Calculated properties

r2SCAN molecular dynamics gives one impact of a neutral 50 eV Ar atom on amorphous SiO2 with 2.1 OSiMe3 and 2.1 OH groups per nm² (incidence along the normal, b = 1.55 Å to H at height 1.8 Å above the top and b = 1.67 Å to H at height 1.9 Å above the top, aimed 0.1 Å from the highest Si atom, slab at 0 K, depths referenced to the host's highest atom, positive below, negative above) (remark: the total energy wasn't well conserved; one trajectory, not a mean; a learned potential made the glass) a potential energy change at 0.8 fs of 0.00 eV, a potential energy change at 5 fs of 0.14 eV, a potential energy change at 9.2 fs of 1.00 eV, a potential energy change at 13.4 fs of 3.66 eV, a potential energy change at 17.8 fs of 9.67 eV and a potential energy change at 23.5 fs of 26.32 eV. rev-vdW-DF2 predicts that the band of the rock of CH3 bonded to N (mixed with the rock of CH3 bonded to C; the lower in wavenumber of 2 such; 4 modes per cell) at the reacting site after the step Hf(NEtMe)4 → Hf(NEtMe)3* + NEtMe* on clean Ge(100)-p(2×2) with buckled dimers (cell covering 1.3 square nanometres) (remark: not checked against measurements; the product may have lower forms) has an infrared band strength per cell for out-of-plane polarisation of 1.3 km/mol. G0W0@ωB97X-D3(BJ)//ωB97X-D3(BJ) predicts that gaseous WF5(NH2) (name: amidopentafluorotungsten) (remark: not checked against measurements) has an IE of occupied level 13, numbered from the top with degenerate levels merged of 36.5 eV and an IE of occupied level 14, numbered from the top with degenerate levels merged of 37.4 eV. DFT (PBEsol) gives Ti substituting for Mo at the (114)[1-10] symmetric tilt grain boundary in C11b MoSi2 (one solute atom per 0.81 nm²) (remark: not checked against measurements; the fracture surfaces are metastable) a Rice-Wang change in cleavage work per impurity atom (negative when embrittling), impurity at its minimum-energy site on either cleaved surface of -0.39 eV. RPBE//r2SCAN+rVV10 predicts that the reaction O-H* + Ta(NMe2)5 → O-Ta(NMe2)4* + HNMe2 (first ligand exchange) on amorphous InGaZnO4 with 6.9×10¹⁴ OH/cm² (cell cross-section 1.16 nm² parallel to the surface) (remark: not checked against measurements; one patch of a glass that a learned potential made; other bonds change too) has a reaction energy after desorption of the gaseous product, relative to the separated reactants of -0.77 eV, a reaction energy to the adsorbed product state, referenced to the separated reactants, before desorption of -0.38 eV and an energy of desorption of the gaseous product of -0.39 eV. DD-PBE0 on r2SCAN geometries gives interstitial Cd in amorphous Si3N4 (total cell charge 0, mean over cells of the lowest-energy site) (remark: not checked against measurements; a learned potential made the glass; the guest binds to a flaw of the glass in some cells) a solution energy relative to an isolated Cd atom of 0.39 eV. r2SCAN with a full core hole predicts that an O atom (neighbours Ga at 1.85 Å (which has 5 O), Zn at 1.97 Å (4 O), In at 2.20 Å (6 O), In at 2.58 Å (6 O)) in amorphous phase of In-Ga-Zn-O with 2:1:2 cation stoichiometry (no defects, quench #6, broadening = 1 eV, energy calibrated to expt. ZnO peak) (remark: such values missed their lab check; a learned potential made the glass) has an O K-edge absorption onset at a cross section of 0.25 Mb of 532.07 eV, a centroid energy of the O K-edge absorption spectrum between 528 and 548 eV of 538.62 eV, an E_peak (O K-edge XAS, peak 1 of 3) of 534.1 eV, a photon energy of O K-edge absorption peak 2 of 3 of 537.6 eV and an O K-edge XANES peak position (peak 3 of 3) of 542.5 eV. HSE06 on r2SCAN+rVV10 geometries gives wurtzite AlN co-doped with Mg (16.7% of cation sites) and Si (16.7% of cation sites) ((0001) film, 0% epitaxial strain, one Al32Mg8Si8N48 SQS supercell) (remark: this method missed its lab check) a calculated band-gap energy (counting any defect levels) of 4.30 eV. RPBE//rev-vdW-DF2 gives the bond scission of adsorbed CH2CCHC that gives CH2C* and CHC* on the Al-terminated (10-11) surface of Ni2Al3 (remark: not checked against measurements) a reaction energy for separately adsorbed reactants and products of 0.19 eV. r2SCAN+rVV10 gives the etch step (*N)2(*NH)SiF + HF(g) + NH3(g) → (*N)(*NH)SiF2 + *NH + NH3(g) (HF breaking the Si-N back bond (to *N), with NH3 as the proton's relay) on β-Si3N4(0001) terminated with 6.0 NH2/nm² and 6.0 NH/nm² (simulation cell with a 1.50 nm² cross-section parallel to the surface) (remark: the saddle covers only a later part of the step) a ZPE correction to the activation energy from the adsorbed state of 0.02 eV and a zero-point correction to the apparent activation barrier, measured from the separated reactants of 0.18 eV. PBEsol ΔSCF on r2SCAN+rVV10 geometries predicts that a surface Hf atom (bonded to 5 O and F, and to O of the adsorbate; 3.3 Å below the adsorbate-free surface's top heavy atom) beside intact adsorbed hexafluoroacetylacetone (enol) on amorphous HfO2 with 6.7 F per nm² (coverage 0.84 per nm²) (remark: its lab check passed, but had no case like this; one small patch, and a learned potential made the glass; the surface is metastable, as it has a lower form; a bond of the surface opens; less sure for a transition metal in a compound) has a Hf 4f7/2 core-level shift with respect to the substrate line of 0.49 eV. PBEsol on HSE06 geometries predicts that Hf on Al's site next to Zr on Al's site in wurtzite AlN (P63mc) (charge 0, spin 1, about Cs symmetry, nucleus: Al with 4 N at 1.87 to 1.92 Å, 4.67 Å from the atom with the most spin) (remark: the ground state is unsure; the isotropic part lacks core polarization) has a ²⁷Al isotropic hyperfine coupling constant of 9.05 MHz and a ²⁷Al anisotropic hyperfine constant b (A∥ = a + 2b) of 0.36 MHz. r2SCAN on r2SCAN+rVV10 geometries predicts that a C atom (bonded to H and 2 C) of intact adsorbed HfCp(NMe2)3 on bare Ir(111) (coverage 0.98 per nm²) (remark: partly dissociated, with a bond stretched by over 18%) has an atoms-in-molecules (AIM) charge on C in the ground state of -0.09 e, a Bader charge of C with the core hole (hole charge included) of -1.26 e and a Bader electrons gained by the adsorbate upon core-hole creation (overestimates the charge transfer) of 0.87. DFT (r2SCAN) predicts that O-vacancy-assisted migration of O-site Cl in wurtzite BeO (path: the lowest for long-range travel within one plane, charge +1) (remark: not checked against measurements) has a barrier height for migration of 4.98 eV. r2SCAN+rVV10 predicts that SiH2(NHtBu)2 adsorbed on fluorinated rutile SnO2(110), with 4.7 terminal F and 4.7 bridging F per nm² (molecular adsorbate, areal density 0.58 nm⁻²) (remark: not checked against measurements; the gap nearly closes, so it's sensitive to the cell and method; depends on the slab's thickness; at best metastable, as a reacted form is lower in r2SCAN+rVV10) has an adsorption energy, negative when adsorption is favourable of -1.40 eV. r2SCAN on HSE06 geometries gives Cr on La's site in hexagonal La2O3 (P-3m1) (charge -1, spin 2, about C1 symmetry, nucleus: O with 1 Cr at 2.00 Å and 3 La at 2.34 to 2.49 Å, 2.0 Å from the atom with the most spin, mean of 2 alike) a CQ(¹⁷O) of -1.59 MHz and a local spin population from Voronoi analysis of 0.050 electrons. r2SCAN+rVV10 gives orthorhombic Pca2_1 Hf0.5Zr0.5O2:Mg (3.12% of cation sites) with compensating vacancies on 1.56% and additional uncompensated vacancies on 1.56% of the O sites (cell and ions relaxed to zero stress, single Zr16Hf15MgO62 SQS cell) an effective coordination number of O of 3.4 and an average bond length of O of 2.134 Å. PBEsol at r2SCAN's lattice predicts that N incorporated on the O sublattice adjacent to N incorporated on the O sublattice in cubic Sc2O3 (charge state +1, C2 symmetry) has a N–N bond length at the defect of 1.358 Å. DD-r2SCAN gives Li incorporated on the Ga sublattice adjacent to Al incorporated on the Ga sublattice in wurtzite GaN (P63mc, No. 186) (μ_tot(q = 0) = 2 μB, μ_tot(q = -1) = 1 μB) a transition level ε(-/0) measured from the VBM of 0.88 eV and a transition level ε(-/0) measured down from the CBM of 2.81 eV. HSE06 on r2SCAN geometries predicts that an O atom (bonded to 2 In and 1 Ga; to 3 In and 1 Ga without the defect; 2.47 Å from the defect) at interstitial H (charge +1; as a hydroxyl; nearest metals In at 2.5 Å, In at 2.6 Å, In at 2.8 Å, Ga at 2.9 Å and In at 3.0 Å) in amorphous In-Ga-O with In:Ga = 2:1 (remark: such values missed their lab check; a learned potential made the glass; includes a lasting rearrangement of the glass) has a ¹⁷O quadrupole coupling C_Q (eQV_zz/h) of -3.15 MHz. ωB97M-V/C-PCM//B3LYP-D4 predicts that the aqueous cleavage of the Hf-O bond of Hf(OH)3-OZr(OH)3 (a cluster model of doped or mixed HfO2) by acid hydrolysis with H3O⁺ (3 further explicit waters, etchant at 1 mol/L, hydrolysis) (remark: this method missed its lab check; a lower path may exist; the metal has fewer neighbors than in many solids, so may react far more easily than its film; the metal may hold too few waters; ωB97M-V's barriers on metals are below measured ones; forms with a further bridge, which can be much lower, were left out) has a Gibbs energy of activation at 25 °C taken as the largest increase from the reactants or any preceding minimum of 76.2 kJ/mol and a decadic logarithm of the Eyring–Polanyi rate per bond in s⁻¹ at 25 °C with etchant at 1 mol dm⁻³ of -0.6. binary-encounter-Bethe (BEB) theory on G0W0 levels//ωB97X-D3(BJ) predicts that gaseous ClCO (name: chloroformyl radical) (remark: not checked against measurements) has a total electron-impact ionization cross section at 12 eV of 0.0878 Å², a total electron-impact ionization cross section at 15 eV of 0.542 Å², a total electron-impact ionization cross section at 20 eV of 1.74 Å², a total electron-impact ionization cross section at 30 eV of 3.77 Å², a total electron-impact ionization cross section at 50 eV of 5.63 Å² and a total electron-impact ionization cross section at 70 eV of 6.15 Å². TASK on r2SCAN+rVV10 geometries predicts that a shorted capacitor of polar (Pca21) HfO2 (001) between Ti-ended TiN(111) electrodes (8 cation planes thick, rock-salt TiN strained to fit the film, abrupt single-domain model, polarization counted from cubic fluorite, with 1 O added for each outermost cation at its top interface) (remark: not checked against measurements; such voltages were far off in lab checks, mostly with the wrong sign) has a V_built-in (top-electrode minus bottom-electrode electron barrier, zero electric displacement) of -0.03 V. DFT (PBEsol) predicts that a single adatom of Co on a one-layer-thick MoTe2 sheet (before reaction with the surface) (remark: the same calculation in r2SCAN+rVV10 missed its lab check; an atom lies within the surface) has an energy gain on adsorption of an isolated atom, E(slab) + E(free atom) − E(adatom/slab) of 4.53 eV. DFT (r2SCAN) gives Ga at the coincidence interface of Cu(111) with β-Si3N4(0001) (most stable interstitial site, one solute atom per 0.50 nm², matched at 9:1 surface cells, rotated by 0°, Si3N4 strained by -0.3% and -0.3%) (remark: not checked against measurements; an idealized interface, with no sites tried inside the Si3N4) a solute binding energy relative to a substitutional site in bulk Cu, negative if bound of 1.04 eV. r2SCAN+rVV10 predicts that (Y, V) co-doped monoclinic Hf0.5Zr0.5O2 (P21/c) with 9.38% Y and 9.38% V on the cation sites (cell and ions relaxed to zero stress, single Hf13Zr13Y3V3O64 SQS cell) has a mass density of 7.349 g cm⁻³ and an effective IR-active phonon frequency of 319 cm-1. hybrid DFT (HSE06) predicts that a vacant As site close to the coherent, pseudomorphic In0.5Al0.5As/In0.5Ga0.5As(001) interface (9.5 Å into the In0.5Ga0.5As from interface 2, at a site bonded to 2 Ga + 2 In, Fermi level at the VBM of In0.5Ga0.5As, against grey As) (remark: one site in one model; the defect moves or rebonds away from this site; not converged with the cell's size; not checked against measurements) has a ΔEf, charge state -3 of 5.67 eV. rev-vdW-DF2 gives the reaction Rh(acac)(CO)2* → Rh(CO)2* + acac* on Rh(111) precovered with 5.1 C2H5 per nm² (1.57 nm² cell, acac: acetylacetonate) (remark: the barrier may be too high, as the path starts above the reactants' lowest state; a lower path may have been missed) a breaking Rh-C bond distance at the TS of 2.79 Å, an absolute value of the transition-state imaginary frequency, frozen slab of 90 cm-1, a net Bader charge on the adsorbate in the activated complex of -0.81 e and a zero-point vibrational energy correction to the forward reaction barrier of -0.08 eV. r2SCAN ΔSCF predicts that a Mo atom (bonded to 1 O at 2.10 Å, 1 C at 2.28 Å and 8 Mo at 2.61 to 3.26 Å; bonded to the added C; in the electrode's outer plane) at C on O's site (0.9 Å outside the electrode's outer plane) in a stack of a-Al2O3 between two Mo(110) contacts (6.2 extra O/nm²) (remark: atoms' shifts narrowly missed their lab check; one small model of the interface; the stack has a lower, rebuilt form; includes a wider rearrangement of the stack; atoms move off their sites) has a XPS binding-energy shift of Mo 3d from the same atom's defect-free value of -0.39 eV. r2SCAN+rVV10//rev-vdW-DF2 predicts that O-precovered Ru(0001) (9.8 O per nm²) with adsorbed (CH3)3CNH2 (1.02 nm² of surface per periodic cell) (remark: the same calculation in rev-vdW-DF2 missed its lab check on clean surfaces) has a surface binding energy of the adsorbate, Eb (negative if bound) of -1.95 eV and a change in adsorption energy relative to the clean surface (positive = weaker binding) of -0.30 eV. hybrid DFT (HSE06) predicts that interstitial H (charge 0; as H on metal; nearest metals Zn at 1.8 Å, Zn at 2.4 Å, Zn at 2.4 Å, Zn at 2.7 Å and Zn at 3.1 Å) in amorphous phase of In-Ga-Zn-O with 1:1:2 cation stoichiometry (remark: not checked against measurements; a learned potential made the glass) has an energy gained per defect on disproportionation into the two neighbouring charge states, positive if this form is never stable, hydride only at -1 of 2.25 eV. r2SCAN+rVV10 gives the polar Pca2₁ phase of HfO2 with 12.5 cat.% Sc and 6.25 cat.% Mo (cell and ions relaxed to zero stress, single Hf26Sc4Mo2O64 SQS cell) an effective coordination number of Sc of 6.5, an average bond length of Sc of 2.148 Å, an effective coordination number of Hf of 6.6, an average bond length of Hf of 2.125 Å, an effective coordination number of Mo of 5.4 and an average bond length of Mo of 1.917 Å.